Calculated properties

Formula  Space group  System  Theory  Remark  Result
clean Ge(001)-2x1  -  reaction SiHCl3(g) → SiCl3* + H* (dissociative adsorption) at the two atoms of one dimer (bare Ge and bare Ge), slab model with a 2.56 nm² lateral cell  transition-state theory on r2SCAN+rVV10  this method missed its lab check on barriers  log10 of the reaction rate per free site in s⁻¹ from the gas at 1 Torr and 300 °C -0.2; log10 of the reaction rate per free site in s⁻¹ from the gas at 1 Torr and 400 °C 0.0; log10 of the reaction rate per free site in s⁻¹ from the gas at 1 Torr and 500 °C 0.2; log10 of the rate coefficient in s⁻¹ for crossing the barrier out of the adsorbed state at 300 °C 7.2; log10 of the rate coefficient in s⁻¹ for crossing the barrier out of the adsorbed state at 400 °C 7.9; log10 of the rate coefficient in s⁻¹ for crossing the barrier out of the adsorbed state at 500 °C 8.5
gaseous InMe(NHMe)  -  name: methyl(methylamido)indium  B2GP-PLYP-D3(BJ)//ωB97X-D3(BJ)  not checked against measurements  vertical ionization potential 7.22 eV; IP_ad 6.11 eV; E(neutral) − E(anion) with both at the neutral equilibrium geometry 1.05 eV; adiabatic electron affinity Eea 1.51 eV; vertical detachment energy of the anion 1.74 eV
a stack of α-In2Se3 (fourfold side up), α-In2Se3 (fourfold side down) and α-In2Se3 (fourfold side down) (bottom to top) in AcBbA BaAcB AbBcA stacking  -  sites lettered from the bottom, anions in capitals  LDA  not checked against measurements; rough, as the gap is nearly or fully closed  Δφ (electrostatic potential in vacuum, above minus below) -675.4 mV; out-of-plane 2D polarization (positive upward) -5.980 pC/m
aqueous-phase scission of the hafnium–oxygen bond in Hf(OH)2F-OHf(OH)3 (a molecular model for HfO2) by H3PO4  -  microsolvated by 3 extra waters, 1 mol/L etchant, metal binds the entering ligand first  ωB97M-V/C-PCM//B3LYP-D4  this method missed its lab check; the change with temperature is unreliable; the metal has fewer neighbors than in many solids, so may react far more easily than its film; the metal may hold too few waters; ωB97M-V's barriers on metals are below measured ones; forms with a further bridge, which can be much lower, were left out  log10 of the Eyring rate constant per bond (s⁻¹) at 80 °C and 1 M etchant -0.3; log10 of the Eyring rate constant per bond (s⁻¹) at 160 °C and 1 M etchant 2.3
zinc monoxide  -  boron-for-zinc substitution, direction-averaged, defect charge +1, carrier-phonon scattering not included  PBEsol (partly with r2SCAN force constants) + T-matrix and Boltzmann transport  the same calculation in r2SCAN missed its lab check on dopants that give free carriers; the defect's scattering is probably a little low  lattice contribution to the thermal conductivity at 300 K with 1 × 10¹⁷ defects per cm³ 46.4 W/m·K; phononic thermal conductivity at 300 K with 1 × 10¹⁸ defects per cubic centimeter 46.2 W/m·K; phonon thermal conductivity at 300 K and a defect density of 1 × 10¹⁹ cm⁻³ 44.6 W/m·K; lattice thermal conductivity at 300 K for a defect concentration of 1 × 10²⁰ cm⁻³ 34.6 W/m·K; lattice thermal conductivity at 300 K for a defect concentration of 1 × 10²¹ cm⁻³ 15.0 W/m·K
C2H4/IrSi(011), Si-terminated (axes b < a < c)  -  slab area 1.57 × 10⁻¹⁴ cm² per cell  optB88-vdW//rev-vdW-DF2  not checked against measurements  ΔE_ads per adsorbate (mean, 0.6 nm^-2, negative = exothermic) -1.08 eV; ΔE_ads per adsorbate (mean, 4.4 nm^-2, negative = exothermic) -1.23 eV; ΔE_ads per adsorbate (mean, 5.1 nm^-2, negative = exothermic) -1.25 eV
the aqueous conversion of [Fe(C10H12N2O8)(H2O)]⁻ (pentagonal bipyramidal, sextet, ligand bound by 2 amine N and 4 carboxyl O) to [Fe(C10H12N2O8)]⁻ (octahedral, sextet, ligand bound by 2 amine N and 4 carboxyl O)  -  balanced by liquid water; ligand, in any protonation state: ethylenediaminetetraacetate  PBE0-D3(BJ)/SMD//B3LYP-D4 with no outer waters  not checked against measurements; a ligand is largely a radical, so the oxidation state is only formal  standard free energy change ΔG° at 25 °C -12.0 kJ mol⁻¹
SiO2(0001) (α-quartz) with a surface hydroxyl density of 9.7 nm⁻² in the form of geminal silanols  -  etch step (*O)2SiF2 + HCOOH(g) → (*O)SiF2(OCHO) + *OH (HCOOH breaking the Si-O back bond), periodic surface cell, 1.44 nm² in area  RPBE//r2SCAN+rVV10  r2SCAN+rVV10 missed its lab check on barriers  ΔE‡ relative to the adsorbed state 2.23 eV; ETS relative to the separated reactants 2.01 eV; reverse barrier 0.60 eV
α-aluminum(III) oxide  R-3c  carbon–hydrogen defect pair (C_O–H_i), charge +1, atom: C with 1 H at 1.08 Å, 1 O at 1.71 Å and 4 Al at 1.99 to 2.22 Å, part of the defect  r²SCAN  -  ground-state Bader charge of C -1.20 e
amorphous In-Ga-Zn oxide (In:Ga:Zn = 3:1:1)  -  O atom (neighbours Ga at 1.92 Å (which has 4 O), Ga at 1.97 Å (5 O), In at 2.20 Å (6 O), In at 2.26 Å (5 O); 2.93 Å from the defect) at interstitial H (charge -1; as H on metal; nearest metals In at 1.9 Å, In at 1.9 Å, Ga at 2.7 Å, Zn at 3.0 Å and Zn at 3.0 Å)  r2SCAN ΔSCF  not checked against measurements; a learned potential made the glass; usually not the lowest form at this charge; includes a lasting rearrangement of the glass; without the cell's charged background, about 0.2 eV higher per unit of positive charge  O 1s core-level shift (CLS) from the mean O binding energy in the pristine film 0.71 eV
gas-phase electron-impact dissociative ionization e + GaH2(PH3) → GaH2⁺ + PH3 + 2e  -  -  r2SCAN-D4//ωB97X-D3(BJ)  not checked against measurements  Eth (thermochemical, 0 K) 7.76 eV
t-Hf0.5Zr0.5O2:Sc (P42/nmc) with 6.25% Sc on the cation sublattice and 1.56% charge-compensating V_O on the O sublattice  -  in-plane cell vectors of the polar phase's (111) plane scaled by 0% biaxial strain, own orientation of lowest energy, one special quasi-random Hf15Zr15Sc2O63 cell  LDA  not checked against measurements  average high-frequency dielectric constant ε∞ 5.37
monoclinic hafnium(IV) oxide  P2_1/c  chromium interstitial defect  DD-RSH-CAM  a lower state may be missing; less sure for a partly filled d or f shell; this method missed its lab check  (4+/3+) charge transition level above the VBM 0.60 eV; (4+/3+) charge transition level below the CBM 6.18 eV; (3+/2+) charge transition level above the VBM 2.62 eV; (3+/2+) charge transition level below the CBM 4.17 eV; (2+/+) charge transition level above the VBM 5.00 eV; (2+/+) charge transition level below the CBM 1.78 eV
chlorine substituting for oxygen in amorphous InGaZnO4 generated with a cooling rate of 3 K/ps  -  O site with d(O–Ga) = 1.84 Å and d(O–In) = 2.06, 2.12 Å in the defect-free cell  HSE  a learned potential made the glass; not checked against measurements; one site in one model; the ion has left its site, so it's more like an interstitial near a neutral vacancy; includes a lasting rearrangement of the glass  (+/-) charge transition level below the CBM -0.68 eV
4H-SiC (P63mc) with Te on 2.78% of the C sites (1.3×10²¹ cm⁻³)  -  periodic array of neutral dopants, site beside 4 Si (hexagonal), at the undoped r2SCAN lattice, site symmetry m, no spin-orbit coupling  HSE06 on r2SCAN geometries  not checked against measurements; another form is close in energy, and other methods may prefer it; the conduction band edge is ill-defined  energy shift on doping of the lowest component of the split conduction band minimum -0.991 eV; spectral weight (split conduction band edge, lowest level) 27 %; E(2nd-lowest split CBM level, doped) − E_CBM(undoped) -0.091 eV; Bloch spectral weight of the next-to-lowest level of the split CB edge 50 %; energy shift upon doping of the third-lowest level of the split conduction band minimum 0.375 eV; spectral weight of the third-lowest level into which the conduction band edge splits 13 %
interstitial H near the interface of pseudomorphic Ge on Si(001)  -  2.7 Å into the Si from interface 1, bonded to 1 Ge + 1 Si at charge +1, bonded to 1 Si at charge -1  HSE  one site in one model; its depth differs with its charge  total spin moment in charge state +1 0.00 μB; length of the shortest bond formed by the H atom, with Si, charge state +1 1.554 Å; IAO atomic charge of H for the defect in charge state +1 -0.12 e
a free-standing (-111) film of 5 cation layers cut from monoclinic (P21/c) ZrO2  -  with 1 HF taken up on each face per 44 Å² cell  r2SCAN+rVV10  not checked against measurements; sensitive to the arrangement of H  absolute vacuum-level difference between the two surfaces 0.00 eV; ionization potential change ΔI compared with the bare slab (bulk valence band top to vacuum level, both faces averaged) -0.41 eV
amorphous multicomponent oxide with In, Ga and Zn cations in a mole ratio of 5:1:3  -  O atom (bonded to 3 In and 2 Zn; to 2 In and 2 Zn without the defect; 2.80 Å from the defect) at an O vacancy holding one H (charge +1; as H on metal; the missing O was bonded to 3 In and 1 Zn; nearest metals Zn at 1.6 Å, In at 2.1 Å, In at 2.6 Å, Zn at 3.0 Å and In at 3.0 Å)  r²SCAN  such values missed their lab check; a learned potential made the glass  ¹⁷O quadrupole coupling constant (C_Q) -1.69 MHz; asymmetry ηQ of the quadrupole coupling tensor 0.45
short-circuited TiN(111)/Hf0.5Zr0.5O2(001)/TiN(111) capacitor with a polar Pca2_1 film and Ti-terminated electrodes  -  8 cation planes thick, ordered alloy, rock-salt TiN strained to fit the film, abrupt single-domain model, polarization counted from cubic fluorite, with Ti in place of all the outermost cations at its top interface, polarized toward the top interface  PBEsol on r2SCAN+rVV10 geometries  the same calculation in HSE06 missed its lab check; sensitive to spin; the film became distorted at an interface  n-type SBH (polarization away from the interface) 0.76 eV; electron injection barrier at the electrode to which the polarization points 0.58 eV; p-type Schottky barrier with polarisation pointing away from the interface 3.28 eV; EF − EV at the interface that the polarisation points towards 3.45 eV
isolated system of one neutral nitrogen atom and one neutral mercury atom  -  state: lowest found, energy reference: free atoms  scalar-relativistic ωB97M-V  not checked against measurements  two-body interaction energy at 0.2 Å separation 8792.2 eV; two-body interaction energy at 0.25 Å separation 5451.4 eV; two-body interaction energy at 0.3 Å separation 3553.1 eV; two-body interaction energy at 0.35 Å separation 2390.0 eV; two-body interaction energy at 0.4 Å separation 1667.6 eV; two-body interaction energy at 0.45 Å separation 1200.9 eV
gaseous In(SiH3)  -  -  ωB97X-D3(BJ)  -  μ_tot 1.72 D
amorphous multicomponent oxide with In, Ga and Zn cations in a mole ratio of 1:1:2  -  metal atom (of those within 4 Å) whose 1s level changes most at interstitial H (charge +1)  r2SCAN ΔSCF  not checked against measurements; a learned potential made the glass; some sites include a lasting rearrangement of the glass  1σ of the In 3d CLS (N = 4 sites with In as that atom) 0.11 eV; 1σ of the Zn 2p CLS (N = 12 sites with Zn as that atom) 0.31 eV
rutile titanium(IV) oxide  P4_2/mnm  vacancy–hydrogen defect pair (V_Ti–H_i), charge -3, atom: O with 1 H at 0.98 Å and 2 Ti at 1.97 to 2.01 Å, 1.0 Å from the defect  r2SCAN ΔSCF  such values missed their lab check  O 1s core-level binding energy shift from the defect-free crystal 1.09 eV; initial-state contribution to the O 1s core-level shift relative to the perfect crystal 0.17 eV; screening contribution to the O 1s binding-energy shift with respect to the pristine crystal 0.92 eV
fluorite-type PtGa2  -  r2SCAN-optimized geometry  LAK  -  areal ballistic conductance for transport normal to the (001) plane 0.938 ×10¹⁵ S/m²; areal ballistic conductance for transport normal to the (110) plane 0.890 ×10¹⁵ S/m²; areal ballistic conductance for transport normal to the (111) plane 0.930 ×10¹⁵ S/m²